First-principles data

formula; symmetry; functional; remark; heat of formation [eV atom⁻¹]
Rh3Ni; R-3m; GGA-PBEsol; -; 0.0
Ru₄NiCu₅; #156; MACE-MPA-0 (machine-learned potential); -; 0.2
PbGeS₃; #162; HSE06 hybrid DFT; doubtful: it includes the strain energy of another functional's geometry; -0.2
Ba3Al2In4; C2/m; r2SCAN meta-GGA; -; -0.5